Computed values

We ran HSE06 on ordered PbSe0.5S1.5 [Pmc2_1] and found that its energy relative to the Fmm2 order is -2.218 meV/atom.
When AgAuAl [Cmcm] is calculated with TM (remark: doubtful: it includes the strain energy of another functional's geometry), the energy relative to the Fmm2 order is -12.66 meV/atom.
When Ir2Pd2CoNi3Si4 [Pmm2] is calculated with BEEF-vdW (remark: doubtful: it includes the strain energy of another functional's geometry), the energy relative to the Fmm2 order is 3.609 meV/atom.
We ran HSE06 on Ag2SnSiTe4 [C2] (remark: doubtful: it includes the strain energy of another functional's geometry) and found that its energy relative to the Fmm2 order is 53.95 meV/atom.
When Mn3Al3SiGe2 [Aem2] is calculated with HSE06, the energy relative to the Fmm2 order is -2.289 meV/atom.
We ran PBEsol on Cu2CdGeS2Te2 [P1] and found that its energy relative to the Fmm2 order is 14.01 meV/atom.
We ran r2SCAN on Ag2ZnSnS2Te2 [Aem2] (remark: doubtful: it includes the strain energy of another functional's geometry) and found that its energy relative to the Fmm2 order is 51.16 meV/atom.
We ran HSE06 on In3AlP2Sb2 [Amm2] (remark: doubtful: it includes the strain energy of another functional's geometry) and found that its energy relative to the Fmm2 order is 2.055 meV/atom.
When Li2CdSiS2Se2 [Cc] is calculated with MS2 (remark: doubtful: it includes the strain energy of another functional's geometry), the energy relative to the Fmm2 order is -1.299 meV/atom.
When Ag2ZnSiS2Te2 [Cm] is calculated with PBEsol, the energy relative to the Fmm2 order is -18.25 meV/atom.
When Ag2CdSnSe2Te2 [Ama2] is calculated with OFR2 (remark: doubtful: it includes the strain energy of another functional's geometry), the energy relative to the Fmm2 order is 68.16 meV/atom.
We ran rVV10 on Li2CdGeSe2Te2 [Ama2] (remark: doubtful: it includes the strain energy of another functional's geometry) and found that its energy relative to the Fmm2 order is 88.13 meV/atom.
When Zr4N4AtI3 [Pmm2] is calculated with r2SCAN+D3(BJ), the energy relative to the Fmm2 order is 0.165 meV/atom.
When Cu2HgSnS2Se2 [Ama2] is calculated with PBEsol, the energy relative to the Fmm2 order is 14.78 meV/atom.